First-principles data

LiNbO3-type zinc metatitanate (R3c) by DFT-HSE06 → computed minimum direct band gap 4.64 eV, computed E_g (with SOC) 4.55 eV [lab value: ZnTiO3 (R-3): band gap 3.1 eV]
monoclinic Tl2CaThTe4 (P2/m) by r²SCAN+rVV10 → electron density-of-states effective mass 2.0 m₀, effective DOS N_c (T = 300 K) 7e+19 per cm³, energy difference between the first and second conduction bands 0.55 eV, effective hole mass 0.33 m₀, hole density-of-states effective mass 0.33 m₀, effective density of states in the valence band at room temperature 4.9e+18 per cm³
monoclinic RbTlGeOS2 (C2/m) by r²SCAN+rVV10 → atomic volume 25.6 Å^3/atom
BiZrSbO6 (P-31c) by r²SCAN shifted to the HSE06 gap + spin-orbit coupling → threshold energy for direct absorption of 1 per micrometer 3.33 eV, computed absorption edge offset above E_g 0.18 eV, threshold energy for direct absorption of 10 per micrometer 4.05 eV, direct contribution to the absorption coefficient at 589 nm 0.00 per μm, maximum theoretical PV efficiency for a 0.5-micrometer-thick absorber (direct absorption only) 2.1 %
rhombohedral SrNiCuZn (R3m) by DFT-r2SCAN → incompressibility 63 GPa
orthorhombic BaMoF5 (P212121) by r²SCAN+U → saturation magnetisation μ_0M_s 0.34 T
vacancy-ordered double perovskite cesium tellurium iodide by r²SCAN+rVV10 → energy offset between the first and second valence bands 0.00 eV
trigonal Ba3Mg2PuO9 (P-3m1) by DFT-r2SCAN → V_zz at the Mg nucleus 0.29 ×10²¹ V/m², magnesium electric field gradient (EFG) asymmetry parameter 0.42, absolute value of eQV_zz/h at the magnesium nucleus 1.39 MHz, highest ν_NQR(Mg) 0.403 MHz